| formula | symmetry | case | method | remark | result | lab value |
|---|---|---|---|---|---|---|
| Ta2Pd18In3Ga | I4/mmm | - | HSE06 | - | density of states N(E) averaged over approximately EF ± 0.4 eV 0.205 states/eV per atom | - |
| (110) Ti2Fe surface | I4/mmm | d_slab = 6.3 Å | r2SCAN | - | average nearest-neighbor distance 2.457 Å; vertical distance between the film's topmost and bottommost nuclei 4.170 Å; minimum atomic pair distance r_min 2.419 Å | - |
| (001) BaAuGa surface | P2_13 | d_slab = 10.4 Å | r²SCAN+SOC | - | density of states N(E) averaged over approximately EF ± 0.2 eV 0.561 states/eV per atom | - |
| (100) W2RuPt surface | I4/mmm | d_slab = 3.9 Å | r2SCAN | - | surface energy σ 3.16 J/m^2 | - |
| Co2ZnGe | P4/mmm | - | v2-sregTM | - | density of states N(E) averaged over approximately EF ± 0.2 eV 0.591 states/eV per atom; ⟨vF⟩ 2.474 10⁵ m/s | - |
| (100) Cd4HgS4Te surface | Imm2 | d_slab = 4.2 Å | HSE06 | - | average nearest-neighbor distance 2.492 Å; vertical distance between the film's topmost and bottommost nuclei 3.761 Å; minimum atomic pair distance r_min 2.450 Å | - |
| AgZnGa | - | (11-20) surface slab, ~9 Å thick, outermost Ag replaced by Cu | PBEsol | - | average nearest-neighbor distance 2.524 Å; height difference Δz between the highest and lowest atoms 7.380 Å; distance from a substituted site to the nearest host atom in the film 2.427 Å | - |
| Ir2ZnGa | Fm-3m | Si substituting for Ga, 1 in 8 | HSE06 | - | energy of substitution -0.78 eV | - |
| (010) Y2IrNi surface | Amm2 | d_slab = 5.8 Å | HSE12s | - | vacuum work function 3.62 eV | - |
| Ag2HgGeS3Te | Cm | - | HSE06 | - | mean atomic volume 25.3 A^3/atom | - |
| CuInSn2 | P4/mmm | - | PET-OMat-S (machine-learned potential) | - | elastic constant C44 14.00 GPa; Poisson's ratio (Hill) 0.362; longitudinal sound velocity vl (polycrystalline) 2.965 km/s; transverse acoustic velocity vT in polycrystalline form 1.379 km/s; ΘD (elastic) 161.8 K | - |
| ZrTi2VN4 | F222 | - | vdW-DF | - | density of states N(E) averaged over approximately EF ± 0.4 eV 0.474 states/eV per atom; maximum spin magnetic moment on a single atom 1.588 Bohr magnetons | - |
| CaTiO3 | Imma | neutral Ti vacancy, 40-atom supercell | LDA+U | doubtful: the moment doesn't fit the electron count, so bands are partly filled on this k-mesh | calculated widest DOS gap near the Fermi level EF 2.247 eV; calculated HOMO-LUMO gap 0.000 eV | undoped CaTiO3 (Pnma): band gap 3.6 eV (approximate) |
| (010) Ga2Ge2O7 surface | P2_1/c | d_slab = 14.6 Å | PBEsol | - | electron affinity 5.77 eV | - |
| Ga8PAs4Sb3 | Cm | neutral Sb vacancy (site 3 of 3), 32-atom cell, from the pure elements | PBEsol+D3(BJ) | doubtful: it includes the strain energy of another functional's geometry | ΔEf 2.76 eV | - |
| BaPd2Ge | R-3m | - | PBEsol | - | density of states N(E) averaged over approximately EF ± 0.2 eV 0.600 states/eV per atom; ⟨vF⟩ 5.526 10⁵ m/s | - |
| (10-11) Ta6V7 surface | R-3m | d_slab = 4.3 Å | PBEsol | - | surface energy σ 3.00 J/m^2 | - |
| (10-10) HfMo2N3 surface | P6_322 | d_slab = 13.0 Å | PBEsol | doubtful: the differences between the cells may be largely numerical noise or rounding | vacuum work function 3.49 eV | - |
| TiTaAlC | P-6m2 | vanadium replacing Ti, site fraction 1/8 | PET-OMat-S (machine-learned potential) | - | energy of substitution 0.60 eV | - |
| HfNbC | Cm | - | PET-OMat-S (machine-learned potential) | doubtful: the cell is unstable against strain in DFT | bulk modulus B0 163 GPa | - |
| AlB2-type HfB2 | P6/mmm | F substituting for B, 1 in 16 | HSE06 | - | density of states N(E) averaged over approximately EF ± 0.4 eV 0.140 states/eV per atom | - |
| rhombohedral Ni3Se2 | - | - | MS1 | doubtful: it includes the strain energy of another functional's geometry | formation energy per atom -0.22 eV per atom | formation enthalpy -179.5 kJ/mol (298.15 K, direct reaction calorimetry) |
| Cu5Al2Si | I4/mmm | (100) surface, 9.4 Å film | MACE-MPA-0 (machine-learned potential) | - | surface energy σ 1.12 J/m^2 | - |
| Nb5Se4 | I4/m | Ce replacing Nb (12-fold site), site fraction 1/15 | PBEsol | - | energy of substitution 1.13 eV | - |
| Rh2Co | - | (0001) surface slab, ~13 Å thick ({111} of the parent cubic lattice), outermost Rh replaced by Ag | LDA | - | vacuum work function 5.21 eV | - |
| (001) Na2Li2IrO4 surface | C2/m | d_slab = 12.0 Å | r²SCAN+rVV10 | - | vacuum work function 2.61 eV | - |
| (11-20) Na4AgCl5 surface | R-3m | d_slab = 4.0 Å | HSE06 | - | calculated band gap 4.40 eV | - |
| (11-20) 4H hexagonal Ag surface | - | d_slab = 4.3 Å | HSE03 | doubtful | density of states N(E) averaged over approximately EF ± 0.2 eV 0.412 states/eV per atom | - |
| Pd3AuSb8 | R-3 | (0001) surface, 11.3 Å film | PET-OMAD-S (machine-learned potential) | - | surface energy σ 0.99 J/m^2 | - |
| (10-11) In2Sn7 surface | P-31m | d_slab = 8.5 Å | r2SCAN | - | vacuum work function 4.00 eV | - |
| PbSO | P2_13 | - | OFR2 | doubtful: it includes the strain energy of another functional's geometry | formation energy per atom -0.42 eV per atom | - |
| orthorhombic AgCNS | - | Te replacing Ag, site fraction 1/8 | r2SCAN | - | energy of substitution 1.55 eV | - |